According to r2SCAN+U, LiMo3O4(PO4)3 (P-1) has an elastic tensor component C45 of 7.4 GPa, an elastic tensor component C46 of 3.8 GPa and an elastic tensor component C56 of 4.3 GPa.

According to r2SCAN+rVV10, Ta2Se9 (P-1, No. 2) has an elastic tensor component C45 of 4.4 GPa, an elastic tensor component C46 of 4.1 GPa and an elastic tensor component C56 of 7.1 GPa.

At the DFT-r2SCAN level, YOF (Fddd) shows an elastic tensor component C11 of 172 GPa, an elastic tensor component C12 of 108 GPa, an elastic tensor component C13 of 82.1 GPa, an elastic tensor component C22 of 225 GPa, an elastic tensor component C23 of 111 GPa and an elastic tensor component C33 of 238 GPa.

At the DFT-r2SCAN level, Y2MgNi4Ga3 (P-4m2, No. 115) shows an elastic tensor component C11 of 130 GPa, an elastic tensor component C12 of 81.1 GPa, an elastic tensor component C13 of 103 GPa, an elastic tensor component C33 of 136 GPa, an elastic tensor component C44 of 43.5 GPa and an elastic tensor component C66 of 49.5 GPa.

According to r2SCAN+rVV10, Zn2Sn2Sb3P (C2) has an elastic tensor component C46 of -0.1 GPa.

According to DFT-r2SCAN, CsRb2PuF6 (P21/c, No. 14) has an elastic tensor component C11 of 42.2 GPa, an elastic tensor component C12 of 25.1 GPa, an elastic tensor component C13 of 17.0 GPa, an elastic tensor component C22 of 52.1 GPa, an elastic tensor component C23 of 15.6 GPa and an elastic tensor component C33 of 28.5 GPa.

According to DFT-r2SCAN, La8Cu2In (C2/m, No. 12) has an elastic tensor component C44 of 18.4 GPa, an elastic tensor component C55 of 8.9 GPa, an elastic tensor component C66 of 24.4 GPa, an elastic tensor component C15 of -1.9 GPa, an elastic tensor component C25 of -4.3 GPa and an elastic tensor component C35 of -1.8 GPa.

At the r2SCAN+rVV10 level, Cs2Y2ZrSe6 (C2/m, No. 12) shows an elastic tensor component C11 of 72.8 GPa, an elastic tensor component C12 of 20.2 GPa, an elastic tensor component C13 of 15.7 GPa, an elastic tensor component C22 of 75.4 GPa, an elastic tensor component C23 of 16.5 GPa and an elastic tensor component C33 of 57.7 GPa.

According to r2SCAN+rVV10, Mg(AsF6)2 (P-1, No. 2) has an elastic tensor component C11 of 51.5 GPa, an elastic tensor component C12 of 15.9 GPa, an elastic tensor component C13 of 9.1 GPa, an elastic tensor component C22 of 83.8 GPa, an elastic tensor component C23 of 17.1 GPa and an elastic tensor component C33 of 39.3 GPa.

At the r2SCAN+rVV10 level, ordered CdSe0.5S0.5 (I-42d, No. 122) shows an elastic tensor component C11 of 69.3 GPa, an elastic tensor component C12 of 52.9 GPa, an elastic tensor component C13 of 53.0 GPa, an elastic tensor component C33 of 69.3 GPa, an elastic tensor component C44 of 23.2 GPa and an elastic tensor component C66 of 22.8 GPa.

According to DFT-r2SCAN, cubic Laves phase YbFe2 (Fd-3m) has an elastic tensor component C11 of 112 GPa, an elastic tensor component C12 of 51.1 GPa and an elastic tensor component C44 of 37.6 GPa.

According to DFT-r2SCAN, ZrTi4In (Cmmm, No. 65) has an elastic tensor component C44 of 61.0 GPa, an elastic tensor component C55 of 91.8 GPa and an elastic tensor component C66 of 68.2 GPa.

At the DFT-r2SCAN level, Ca4Al6CrO16 (I-4, No. 82) shows an elastic tensor component C11 of 108 GPa, an elastic tensor component C12 of 57.2 GPa, an elastic tensor component C13 of 65.6 GPa, an elastic tensor component C33 of 117 GPa, an elastic tensor component C44 of 38.9 GPa and an elastic tensor component C66 of 42.6 GPa.

At the DFT-r2SCAN level, Y4SnCBi (Cmcm, No. 63) shows an elastic tensor component C44 of 24.1 GPa, an elastic tensor component C55 of 62.7 GPa and an elastic tensor component C66 of 24.4 GPa.

At the DFT-r2SCAN level, Y2Ni2Ir5 (R-3m, No. 166) shows an elastic tensor component C11 of 348 GPa, an elastic tensor component C12 of 183 GPa, an elastic tensor component C13 of 140 GPa, an elastic tensor component C33 of 364 GPa, an elastic tensor component C44 of 75.6 GPa and an elastic tensor component C14 of 15.6 GPa.

At the r2SCAN+rVV10 level, C4H10N3O5P (P-1) shows an elastic tensor component C45 of -1.0 GPa, an elastic tensor component C46 of 2.0 GPa and an elastic tensor component C56 of -0.2 GPa.